Computed values

gaseous WF6, name: tungsten hexafluoride / binary-encounter-Bethe (BEB) theory on Hartree-Fock orbitals with an ωB97M-V threshold (remark: not checked against measurements; Hartree-Fock's electronic state may differ from DFT's) / total electron-impact ionization cross section at 20 eV: 0.404 Å² / total electron-impact ionization cross section at 30 eV: 2.88 Å² / total electron-impact ionization cross section at 50 eV: 6.05 Å² / total electron-impact ionization cross section at 70 eV: 7.59 Å² / total electron-impact ionization cross section at 100 eV: 8.51 Å² / total electron-impact ionization cross section at 200 eV: 8.25 Å²
gaseous H2, name: hydrogen / binary-encounter-Bethe (BEB) theory on Hartree-Fock orbitals with an ωB97M-V threshold (remark: not checked against measurements) / total electron-impact ionization cross section at 20 eV: 0.181 Å² / total electron-impact ionization cross section at 30 eV: 0.570 Å² / total electron-impact ionization cross section at 50 eV: 0.858 Å² / total electron-impact ionization cross section at 70 eV: 0.908 Å² / total electron-impact ionization cross section at 100 eV: 0.872 Å² / total electron-impact ionization cross section at 200 eV: 0.669 Å²
gaseous SnF4, name: tin tetrafluoride / binary-encounter-Bethe (BEB) theory on Hartree-Fock orbitals with an ωB97M-V threshold (remark: not checked against measurements) / total electron-impact ionization cross section at 20 eV: 0.566 Å² / total electron-impact ionization cross section at 30 eV: 2.63 Å² / total electron-impact ionization cross section at 50 eV: 4.95 Å² / total electron-impact ionization cross section at 70 eV: 5.99 Å² / total electron-impact ionization cross section at 100 eV: 6.52 Å² / total electron-impact ionization cross section at 200 eV: 6.07 Å²